Computed values

monoclinic Ca₂RhIn [Cm, monoclinic] by r2SCAN+rVV10 => Rh 4d electron count per atom (filled states) 8.8, band center ε_4d − E_F of occupied Rh states -1.93 eV, In 5s electron count per atom (filled states) 1.5, band center ε_5s − E_F of occupied In states -5.74 eV, In 5p electron count per atom (filled states) 2.8, band center ε_5p − E_F of occupied In states -2.03 eV
TlCu2SnCl8 [P-1] by r2SCAN+rVV10 => shortest Cu–Cl bond length 2.22 Å, shortest Sn–Cl bond length 2.39 Å, shortest Tl–Cl bond length 3.16 Å